GW (G₀W₀@HSE06) predicts that ordered Ba$_{1.5}$Ca$_{0.5}$HfO$_{4}$ [P$\bar{3}$m1] has a calculated bandgap energy of 5.76 eV. HSE06+D3(BJ) gives In2Se5 [Cc] (-2% uniaxial strain along [100]) a calculated bandgap energy of 1.98 eV. HSE06 predicts that ordered Sn$_{2.5}$Si$_{0.5}$Pb$_{2}$ [Cm] has a calculated bandgap energy of 0.00 eV. HSE06 predicts that Ba2LaTaO6 [R-3] (remark: doubtful: the cells may differ in a second way, such as a distortion that only some of them made, so their differences needn't come from the stated change) has a calculated bandgap energy of 5.17 eV.